First-principles data

InGa2TiSb4 in Pmm2, on the lattice of InGa2AlSb4
functional: DFT (PBEsol)
remark: doubtful
electronic density of states near the Fermi level (within about 0.2 eV): 0.544 states/eV per atom

LaFe<sub>2</sub>AsN in Cmcm, +2% (100) biaxial strain, out-of-plane dimension fixed
functional: DFT (PBEsol)
electronic density of states near the Fermi level (within about 0.2 eV): 0.617 states/eV per atom
⟨σ<sub>∥</sub>⟩ (tension positive): 7.176 GPa

RbBiO3 in Pm-3m, -0.8% uniaxial strain along [110]
functional: DFT (PBEsol)
electronic density of states near the Fermi level (within about 0.2 eV): 0.422 states/eV per atom
elastic strain energy: 0.504 meV atom⁻¹
uniaxial stress (+ tensile, − compressive): -1.259 GPa

VMoSi<sub>2</sub> in Pmmm
functional: DFT (PBE)
electronic density of states near the Fermi level (within about 0.2 eV): 0.720 states/eV per atom
mean carrier speed at the Fermi energy: 4.860 10⁵ m/s
polycrystalline shear modulus in the Voigt-Reuss-Hill approximation: 81.12 GPa
polycrystalline Young's modulus (Hill): 212.7 GPa
ν<sub>H</sub>: 0.311
v<sub>L</sub> (polycrystal): 6.942 km/s

Ir in Fd-3m
functional: DFT (PBE)
electronic density of states near the Fermi level (within about 0.2 eV): 1.794 states/eV per atom

FeCo<sub>2</sub>Ni in Pmm2
functional: LDA (VWN)
electronic density of states near the Fermi level (within about 0.2 eV): 1.063 states/eV per atom
mean carrier speed at the Fermi energy: 2.378 10⁵ m/s
spin polarisation near the Fermi level: -43.19 %
maximum atom-resolved spin moment: 2.310 μB

GeHfCSn in Pmm2
functional: DFT (PBE)
electronic density of states near the Fermi level (within about 0.2 eV): 0.524 states/eV per atom
mean carrier speed at the Fermi energy: 4.185 10⁵ m/s

AlTiGeN in P-6m2, at 1.5 GPa
functional: DFT (PBEsol)
remark: doubtful
electronic density of states near the Fermi level (within about 0.2 eV): 0.318 states/eV per atom

SbNbP2Cl2 in P-6m2, No. 187
functional: DFT (PBE)
electronic density of states near the Fermi level (within about 0.2 eV): 0.487 states/eV per atom

Sb in Pm-3m
functional: DFT (PBE)
electronic density of states near the Fermi level (within about 0.2 eV): 0.502 states/eV per atom
mean carrier speed at the Fermi energy: 15.60 10⁵ m/s

WTi<sub>4</sub>C<sub>5</sub> in R-3m, -2.25% (0001) biaxial strain, out-of-plane dimension fixed
functional: DFT (PBEsol)
electronic density of states near the Fermi level (within about 0.2 eV): 0.222 states/eV per atom
elastic strain energy: 23.62 meV atom⁻¹
⟨σ<sub>∥</sub>⟩ (tension positive): -17.57 GPa

Au<sub>4</sub>In<sub>3</sub>Sn in Pmm2
functional: PBE+D3
electronic density of states near the Fermi level (within about 0.2 eV): 0.315 states/eV per atom

CoNi<sub>4</sub>Al<sub>5</sub> in P4/mmm
functional: DFT (r2SCAN)
electronic density of states near the Fermi level (within about 0.2 eV): 0.444 states/eV per atom

Sr<sub>2</sub>TiNbO<sub>6</sub> in P4/mmm, (001)-plane biaxial strain: +1.5%
functional: DFT-LDA
electronic density of states near the Fermi level (within about 0.2 eV): 0.202 states/eV per atom

rhodplumsite (Rh<sub>3</sub>Pb<sub>2</sub>S<sub>2</sub>)
functional: DFT (PBE)
electronic density of states near the Fermi level (within about 0.2 eV): 0.523 states/eV per atom

TaVO<sub>4</sub> in Cmmm, 5 GPa
functional: DFT (PBE)
remark: doubtful
electronic density of states near the Fermi level (within about 0.2 eV): 0.495 states/eV per atom

Te in Pm-3m, uniaxial [110] strain of -1%
functional: rSCAN
electronic density of states near the Fermi level (within about 0.2 eV): 0.559 states/eV per atom
mean carrier speed at the Fermi energy: 15.68 10⁵ m/s
elastic strain energy: 0.255 meV atom⁻¹
uniaxial stress (+ tensile, − compressive): -0.199 GPa

MoHfC<sub>2</sub> in P-3m1
functional: DFT (PBEsol)
electronic density of states near the Fermi level (within about 0.2 eV): 0.398 states/eV per atom
mean carrier speed at the Fermi energy: 3.323 10⁵ m/s

TaRuCo<sub>2</sub> in P4/mmm
functional: DFT-LDA
electronic density of states near the Fermi level (within about 0.2 eV): 1.102 states/eV per atom
mean carrier speed at the Fermi energy: 3.099 10⁵ m/s

Co<sub>2</sub>AsI, atomically thin sheet, constrained to the Fe<sub>2</sub>AsI lattice
functional: PW91
electronic density of states near the Fermi level (within about 0.2 eV): 1.010 states/eV per atom

fcc Al
functional: r²SCAN+rVV10
electronic density of states near the Fermi level (within about 0.2 eV): 0.355 states/eV per atom
polycrystalline shear modulus in the Voigt-Reuss-Hill approximation: 45.54 GPa
polycrystalline Young's modulus (Hill): 117.7 GPa
energy with respect to the hexagonal close-packed structure: -38.65 meV atom⁻¹
ν<sub>H</sub>: 0.292
v<sub>L</sub> (polycrystal): 7.395 km/s
experiment: shear modulus = 25 GPa (approximate), Young's modulus = 68.9 GPa (fcc, 298 K), Poisson's ratio = 0.34 (pure, soft), longitudinal speed of sound = 6374 m/s, or 6.374 km/s (293 K)

Ta5Al2C3 in R-3m, +2% biaxial strain in the (0001) plane
functional: DFT (r2SCAN)
electronic density of states near the Fermi level (within about 0.2 eV): 0.237 states/eV per atom
elastic strain energy: 14.64 meV atom⁻¹
⟨σ<sub>∥</sub>⟩ (tension positive): 8.070 GPa

CeLaCo<sub>2</sub>Si<sub>2</sub> in P4mm
functional: DFT-LDA
remark: doubtful
electronic density of states near the Fermi level (within about 0.2 eV): 1.806 states/eV per atom

MgFeGe in P-62m
functional: DFT (r2SCAN)
electronic density of states near the Fermi level (within about 0.2 eV): 0.563 states/eV per atom
spin polarisation near the Fermi level: -37.03 %
maximum atom-resolved spin moment: 2.606 μB